Computed values

Crystal & Space group & Method & Fröhlich polaron coupling constant α$_e$ of conduction-band electrons & Fröhlich polaron binding energy for electrons [meV] & Large-polaron mass m$_{pol}$ (electrons) [m_e] & Hole Fröhlich coupling constant α & Fröhlich polaron binding energy for holes [meV] & Effective mass of the large hole polaron [m_e] \\
\hline
β-gallium(II) sulfide & P6$_3$/mmc & r2SCAN+rVV10 & 0.65 & 28.38 & 0.659 & 0.75 & 33.2 & 0.634 \\